DFT results

compound; space group; case; theory; remark; result; lab value
BeGa2SiP4; I-42m; -; DFT-HSE06; -; calculated minimum direct band gap 2.06 eV; -
Na2NiPdF6; R3, rhombohedral; -; DFT-r2SCAN; -; "largest atomic magnetic moment 1.65 μB; magnetic polarization J 0.00 T"; -
Na3Ag2Cu(CN)6; C2/m, monoclinic; -; DFT-r2SCAN; -; "density 2.76 g/cm^3; energy above the convex hull of competing phases 216 meV per atom; E_coh 4.88 eV atom⁻¹"; -
Mn2Al2O7; C2/m, monoclinic; -; r²SCAN+U; the magnetic order is undecided; magnetization M 0.55 μ_B/atom; -
U5Ge3C; P63/mcm, hexagonal; -; DFT-r2SCAN; -; calculated VBM–CBM gap 0.00 eV; -
Be3MnTe4; I-42m, tetragonal; -; DFT-HSE06; -; "band gap narrowing due to parallel spin alignment (HSE06) 0.51 eV; HSE06 energy gap of the FM spin configuration 1.97 eV"; -
Sr2SI2; P-3m1, trigonal; -; DFT-r2SCAN; -; volume per atom 38.5 Å³/atom; -
W3TeSe5; Cmc21; -; r²SCAN+rVV10; -; ΔHf -0.52 eV atom⁻¹; -
InAs; P63/mmc; -; DFT-PBE; -; magnetization M 0.00 μ_B/atom; -
K3NaO2; R-3m, rhombohedral; -; DFT-HSE06; -; "calculated minimum direct band gap 3.19 eV; density 2.38 g/cm^3; energy above the convex hull of competing phases 28 meV per atom"; -
Sr4NiGe3O12; C2/m, monoclinic; non-spin-polarized; DFT-r2SCAN; -; volume per atom 11.5 Å³/atom; -
CuFeF5; P-1, triclinic; -; DFT-r2SCAN; -; "density 4.31 g/cm^3; energy above the convex hull of competing phases 42 meV per atom; E_coh 4.09 eV atom⁻¹"; -
Mo2C; Pnnm, orthorhombic; -; DFT-PBE; -; incompressibility 293 GPa; Mo2C (phase not stated): bulk modulus = 307 GPa
LaRu2As2; I4/mmm, tetragonal; -; DFT-r2SCAN; -; volume per atom 19.1 Å³/atom; -
SrLaNI2; C2/m, monoclinic; -; DFT-HSE06; -; calculated minimum direct band gap 3.03 eV; -
Sr3MnCrN4; C2, monoclinic; -; r²SCAN+rVV10; -; magnetization M 0.00 μ_B/atom; -
Na5InO4; Pmmn, orthorhombic; -; DFT-PBE; -; "shear elastic modulus 22.6 GPa; modulus of elasticity 59 GPa"; -
Sr2ZrTiO6; I4/m, tetragonal; compare: mixture; DFT-PBEsol; -; "volume calculated with the PBEsol functional 12.71 Å³/atom; formation energy calculated with the PBEsol functional -3.302 eV atom⁻¹"; -
Mn3ZnGa; I4mm, tetragonal; -; DFT-r2SCAN; the magnetic order is undecided; "largest atomic magnetic moment 3.81 μB; magnetic polarization J 0.70 T; absolute value of the spin polarization at EF 16 %"; -
Sr2BiNiO6; I4/m, tetragonal; -; DFT-r2SCAN; -; ΔHf -1.85 eV atom⁻¹; -
NaCoF4; P21/c; -; DFT-r2SCAN; -; "density 3.51 g/cm^3; energy above the convex hull of competing phases -27 meV per atom; E_coh 4.05 eV atom⁻¹"; -
Cr3O2; C2/m, monoclinic; -; r²SCAN+U; -; "largest atomic magnetic moment 3.07 μB; magnetic polarization J 0.00 T; absolute value of the spin polarization at EF 0.0 %; E(lowest non-FM order) − E(FM) -370.9 meV per magnetic atom"; -
ZrP2; Pnma, orthorhombic; -; DFT (LDA); -; ΔHf -1.12 eV atom⁻¹; -
ZnVF4; I41md; start: r²SCAN; G0W0@r²SCAN; -; "QP gap Eg from r2SCAN-based G0W0 3.68 eV; smallest same-spin direct gap from G0W0 on top of r²SCAN 3.72 eV; spin splitting of the conduction band edge (r2SCAN+G0W0) 0.00 eV; energy separation between the spin-up and spin-down valence band maxima in single-shot GW starting from r2SCAN 0.00 eV"; -